1. LaPdPtGa (P-6m2): r²SCAN small-sphere absorption in water over the 400–700 nm range 21 μm²/μm³, small-sphere absorption in water over the 700–1350 nm range 6.1 μm²/μm³
2. CdRh$_{2}$La$_{2}$ (P4/mbm): r²SCAN small-sphere absorption in water over the 400–700 nm range 16 μm²/μm³, small-sphere absorption in water over the 700–1350 nm range 4.5 μm²/μm³
3. Y$_{2}$GeS (I4$_{1}$/amd): r²SCAN small-sphere absorption in water over the 400–700 nm range 16 μm²/μm³, small-sphere absorption in water over the 700–1350 nm range 6.8 μm²/μm³
4. Sc3Pt4Zn (P4/mmm): r²SCAN small-sphere absorption in water over the 400–700 nm range 20 μm²/μm³, small-sphere absorption in water over the 700–1350 nm range 7.6 μm²/μm³
5. SnIn$_{3}$Au$_{4}$Sr$_{2}$ (P$\bar{4}$m2): r²SCAN small-sphere absorption in water over the 400–700 nm range 27 μm²/μm³, small-sphere absorption in water over the 700–1350 nm range 4.0 μm²/μm³
6. Ba2Pd5P4 (Fmmm): r²SCAN small-sphere absorption in water over the 400–700 nm range 23 μm²/μm³, small-sphere absorption in water over the 700–1350 nm range 9.0 μm²/μm³
7. RhRu$_{3}$Ti$_{4}$ (Pmmm): r²SCAN small-sphere absorption in water over the 400–700 nm range 7.1 μm²/μm³, small-sphere absorption in water over the 700–1350 nm range 3.8 μm²/μm³
8. TiHfAs$_{2}$Te$_{2}$ (Imm2): r²SCAN small-sphere absorption in water over the 400–700 nm range 11 μm²/μm³, small-sphere absorption in water over the 700–1350 nm range 4.1 μm²/μm³
9. UCaP$_{2}$ (R$\bar{3}$m): r²SCAN small-sphere absorption in water over the 400–700 nm range 11 μm²/μm³, small-sphere absorption in water over the 700–1350 nm range 2.9 μm²/μm³
10. Au$_{4}$AgPd$_{4}$ (I4/mmm): r²SCAN small-sphere absorption in water over the 400–700 nm range 20 μm²/μm³, small-sphere absorption in water over the 700–1350 nm range 5.0 μm²/μm³
11. IrRh$_{3}$V$_{12}$ (Pmmm): r²SCAN small-sphere absorption in water over the 400–700 nm range 10 μm²/μm³, small-sphere absorption in water over the 700–1350 nm range 2.5 μm²/μm³
12. InRh$_{3}$Ba$_{3}$ (Cmcm): r²SCAN small-sphere absorption in water over the 400–700 nm range 16 μm²/μm³, small-sphere absorption in water over the 700–1350 nm range 5.5 μm²/μm³
13. La2Ni4SbP3 (P-4m2): r²SCAN small-sphere absorption in water over the 400–700 nm range 16 μm²/μm³, small-sphere absorption in water over the 700–1350 nm range 7.4 μm²/μm³
14. NdMn2Si2 (No. 139): r²SCAN small-sphere absorption in water over the 400–700 nm range 12 μm²/μm³, small-sphere absorption in water over the 700–1350 nm range 4.6 μm²/μm³
15. Zn$_{2}$Cu$_{2}$La$_{3}$As$_{4}$ (P$\bar{3}$m1): r²SCAN small-sphere absorption in water over the 400–700 nm range 12 μm²/μm³, small-sphere absorption in water over the 700–1350 nm range 4.6 μm²/μm³
16. SnGaPd$_{4}$Mn$_{2}$ (R$\bar{3}$m): r²SCAN small-sphere absorption in water over the 400–700 nm range 27 μm²/μm³, small-sphere absorption in water over the 700–1350 nm range 5.9 μm²/μm³
17. PtMo$_{4}$Ta$_{5}$ (P4/mmm): r²SCAN small-sphere absorption in water over the 400–700 nm range 12 μm²/μm³, small-sphere absorption in water over the 700–1350 nm range 3.8 μm²/μm³
18. Zn$_{10}$Au$_{2}$Ca (Fmmm): r²SCAN small-sphere absorption in water over the 400–700 nm range 14 μm²/μm³, small-sphere absorption in water over the 700–1350 nm range 2.4 μm²/μm³
19. AgMgP (P6$_{3}$/mmc): r²SCAN small-sphere absorption in water over the 400–700 nm range 9.8 μm²/μm³, small-sphere absorption in water over the 700–1350 nm range 2.2 μm²/μm³
20. TaNb3Mo4 (Pmmm): r²SCAN small-sphere absorption in water over the 400–700 nm range 12 μm²/μm³, small-sphere absorption in water over the 700–1350 nm range 3.8 μm²/μm³
21. Sb$_{8}$Se$_{9}$ (R$\bar{3}$m): r2SCAN+rVV10 small-sphere absorption in water over the 400–700 nm range 7.1 μm²/μm³, small-sphere absorption in water over the 700–1350 nm range 1.8 μm²/μm³
22. Zn$_{2}$Pd$_{2}$Mg (C2/m): r²SCAN small-sphere absorption in water over the 400–700 nm range 28 μm²/μm³, small-sphere absorption in water over the 700–1350 nm range 3.8 μm²/μm³
23. RhSr$_{2}$As (Amm2): r2SCAN+rVV10 small-sphere absorption in water over the 400–700 nm range 20 μm²/μm³, small-sphere absorption in water over the 700–1350 nm range 3.2 μm²/μm³
24. AlZn$_{5}$Ag$_{2}$Mg$_{2}$ (P4/mbm): r²SCAN small-sphere absorption in water over the 400–700 nm range 7.7 μm²/μm³, small-sphere absorption in water over the 700–1350 nm range 1.7 μm²/μm³
25. Al$_{2}$Ti$_{3}$ (R$\bar{3}$m): r²SCAN small-sphere absorption in water over the 400–700 nm range 13 μm²/μm³, small-sphere absorption in water over the 700–1350 nm range 4.5 μm²/μm³
26. AuY$_{6}$S$_{5}$ (C2/m): r²SCAN small-sphere absorption in water over the 400–700 nm range 41 μm²/μm³, small-sphere absorption in water over the 700–1350 nm range 5.7 μm²/μm³
27. Ti2RuIr (P4/mmm): r²SCAN small-sphere absorption in water over the 400–700 nm range 7.3 μm²/μm³, small-sphere absorption in water over the 700–1350 nm range 4.9 μm²/μm³
28. SnGaMg$_{6}$ (Amm2): r²SCAN small-sphere absorption in water over the 400–700 nm range 6.1 μm²/μm³, small-sphere absorption in water over the 700–1350 nm range 1.7 μm²/μm³
29. Zn$_{12}$Cu$_{5}$Sc$_{2}$ (R$\bar{3}$m): r²SCAN small-sphere absorption in water over the 400–700 nm range 19 μm²/μm³, small-sphere absorption in water over the 700–1350 nm range 3.6 μm²/μm³
30. TlCdAg$_{2}$Mg$_{2}$Sc$_{2}$ (P$\bar{4}$m2): r²SCAN small-sphere absorption in water over the 400–700 nm range 17 μm²/μm³, small-sphere absorption in water over the 700–1350 nm range 6.4 μm²/μm³
31. ordered Fe$_{3}$Ga$_{0.5}$Al$_{0.5}$ (P4/mmm): r²SCAN small-sphere absorption in water over the 400–700 nm range 15 μm²/μm³, small-sphere absorption in water over the 700–1350 nm range 3.1 μm²/μm³
32. Ni$_{2}$Zr$_{2}$Si$_{3}$ (Cmcm): r²SCAN small-sphere absorption in water over the 400–700 nm range 13 μm²/μm³, small-sphere absorption in water over the 700–1350 nm range 4.4 μm²/μm³